DFT results

* Mn3TeO6 (R-3): r2SCAN+U formation energy -1.80 eV/atom
* SrInBi (Pnma): r²SCAN formation energy -0.72 eV/atom
* ZrTa2N (I4/mmm): r²SCAN formation energy -0.96 eV/atom
* BaPbGeO5 (C2/c): r²SCAN formation energy -1.92 eV/atom